Computed values

Q: What does r²SCAN+D3(BJ) give for trigonal NbPt2Se3Te3 (space group P3m1)?
A: The softest optical mode frequency at q = 0 (negative if unstable) is 22.57 cm-1.

Task: estimate the HISS+SOC result for hexagonal LaLuNi6Cu4 (space group P6/mmm).
Answer: V/N 14.1 Å3/atom